compound & space group & case & method & remark & result \\
\hline
Ni3Si2O5(OH)4 & P31m & - & r2SCAN+U+rVV10 & - & calculated least direct gap 3.31 eV \\
Ca$_{4}$Bi$_{6}$O$_{13}$ & Amm2 & (120)-oriented surface, terminated by 3 O over Ca, from the bulk band edges & DFT (r2SCAN) & - & ionization energy 5.45 eV \\
corundum Al$_{2}$O$_{3}$ & - & He interstitial migration, neutral charge state & DFT (r2SCAN) & this method missed its lab check & migration barrier (in all three dimensions) 2.35 eV \\
Sr$_{5}$Al$_{9}$ & R$\bar{3}$m & (01$\bar{1}$2)-oriented surface, terminated by Sr over Al and Sr & DFT (r2SCAN) & - & surface energy 0.79 J/m2 \\
Sc$_{5}$ZrZn$_{4}$ & P4/mmm & (100)-oriented surface, terminated by Zn (out of ZrZn$_{4}$) over 5 Sc & DFT (r2SCAN) & - & work function 3.59 eV \\
ordered Cd$_{0.25}$Zn$_{0.75}$Se & P$\bar{4}$m2 & Se on the Cd site & DD-RSH-CAM & - & transition level above valence band (-1/-2) 2.10 eV; transition level below conduction band (-1/-2) 0.60 eV \\
tetragonal GeO$_{2}$ & - & Si atom occupying a Ge lattice site complexed with an As atom occupying a Ge lattice site & hybrid DFT (HSE06) & - & metastable transition level above valence band (+1/0) 3.73 eV; metastable transition level below conduction band (+1/0) 0.01 eV; metastable transition level above valence band (0/-1) 3.28 eV; metastable transition level below conduction band (0/-1) 0.45 eV \\
ordered zincblende Si$_{0.5}$Ge$_{0.5}$ & - & Au interstitial migration, 1+ charge state & RPA+ on r2SCAN's orbitals & - & migration barrier (in all three dimensions) 0.32 eV \\
wadsleyite (Mg2SiO4) & Imma & (120) surface, ending in 2 O (out of Mg4O8) over Si, Mg4O6 (out of Mg4O8) and Si & DFT (r2SCAN) & - & outer atoms move out from slab middle (O) -0.27 Å \\
RuSi2 & Cmce & (100) surface, ending in Ru over 4 Si, from the bulk band edges & hybrid DFT (HSE06) & - & ionization energy 4.42 eV \\
zincblende AlAs & - & vacant Al site complexed with a C atom occupying an As lattice site & hybrid DFT (HSE06) & C_As–v_Al(0) can rearrange into a lower defect; C_As–v_Al can rearrange into a lower defect; v_Al(+1) can rearrange into a lower defect; v_Al can rearrange into a lower defect & binding energy (positive if they attract) (C_As(-1) + v_Al(+1) → C_As–v_Al(0)) 0.03 eV \\
Fe$_{5}$Ga$_{3}$ & Cmmm & (010)-oriented surface, terminated by a half layer of Ga over 2 Fe & DFT (r2SCAN) & - & work function 4.26 eV \\